DFT results

Ca₄PdO₆ in R3̄c, conduction electrons
functional: r²SCAN + SOC
Seebeck coefficient at 300 K (doping 1e+18 per cm³): -701 μV/K
Seebeck coefficient at 300 K (doping 1e+19 per cm³): -503 μV/K
Seebeck coefficient at 300 K (doping 1e+20 per cm³): -308 μV/K
Seebeck coefficient at 300 K (doping 1e+21 per cm³): -136 μV/K

Na(H3PO4)(HSO4) in P21, electrons
functional: r²SCAN + SOC
highest power factor over relaxation time (300 K): 3.0 ×10¹⁰ W/(m K² s)
highest power factor over relaxation time (600 K): 8.5 ×10¹⁰ W/(m K² s)
highest power factor over relaxation time (900 K): 15 ×10¹⁰ W/(m K² s)

AgCuHgSiSe₄ in I4̄
functional: r²SCAN + SOC
remark: The undoped crystal's own electrons and holes change the coefficient by 10 μV/K or more up to 10¹⁸ per cm³ at 300 K, up to 10¹⁹ at 600 K and up to 10²⁰ at 900 K, and the second set's often at heavier doping and lower temperature too. Those values, of which some even have their sign reversed, hang on the gap, and on giving electrons and holes the same relaxation time. r2SCAN usually makes a gap too narrow. HSE06 gives these bands a gap of 0.80 eV
undoped Seebeck coefficient with scattering by density of states (300 K): -194 μV/K
undoped Seebeck coefficient with scattering by density of states (600 K): -90 μV/K
undoped Seebeck coefficient with scattering by density of states (900 K): -59 μV/K

Ba2LaCu2NbO8 in I4/mcm
functional: DFT (r2SCAN)
energy above hull: 0.0 meV/atom
cohesive energy: 5.81 eV/atom
density: 6.67 g/cm³

Cs2TeO3 in P321
functional: r²SCAN and r²SCAN+rVV10
remark: signs depend on the cell's orientation
Pockels coefficient (r11): -2.42 pm/V
Pockels coefficient (r41): -1.06 pm/V

Y₄TiO₄Se₄ in C2/m
functional: r²SCAN + SOC
remark: The undoped crystal's own electrons and holes change the coefficient by 10 μV/K or more up to 10¹⁸ per cm³ at 600 K and up to 10²⁰ at 900 K, and the second set's often at heavier doping and lower temperature too. Those values, of which some even have their sign reversed, hang on the gap, and on giving electrons and holes the same relaxation time. r2SCAN usually makes a gap too narrow. HSE06 gives these bands a gap of 1.18 eV
undoped Seebeck coefficient (third, 900 K): 406 μV/K

ScOF (scandium oxyfluoride) in P2₁/c
functional: DFT (r2SCAN)
highest polar longitudinal frequency: 794 cm-1

Ba4Bi2O in I4/mmm
functional: r²SCAN and r²SCAN+rVV10
remark: has imaginary modes
electronic permittivity: 8.93
refractive index: 2.99
birefringence: 0.158
reflectance below the gap: 0.249
electronic polarisability: 44.7 Å³ per formula unit
highest polar longitudinal frequency: 244 cm-1

BaAg₂Ge₂ in I4/mmm
functional: DFT (r2SCAN)
resistivity at 300 K: 17.0 μΩ cm

MgHgCd₂Se₄ in I4̄2m, hole transport
functional: r²SCAN + SOC
remark: The undoped crystal's own electrons and holes change the coefficient by 10 μV/K or more up to 10¹⁸ per cm³ at 900 K, and the second set's often at heavier doping and lower temperature too. Those values hang on the gap, and on giving electrons and holes the same relaxation time. r2SCAN usually makes a gap too narrow. HSE06 gives these bands a gap of 1.50 eV
Seebeck coefficient at 600 K (doping 1e+18 per cm³): 633 μV/K
Seebeck coefficient at 600 K (doping 1e+19 per cm³): 435 μV/K
Seebeck coefficient at 600 K (doping 1e+20 per cm³): 246 μV/K
Seebeck coefficient at 600 K (doping 1e+21 per cm³): 105 μV/K

LuBiO₂ in R3̄m, 300 K
functional: DFT (r2SCAN)
median free path (heat carriers): 16 nm
median speed (heat carriers): 2.2 km/s
median lifetime (heat carriers): 8.1 ps

Fe₆GaGe in P4/mmm
functional: DFT (PBEsol)
resistivity at 300 K: 18.0 μΩ cm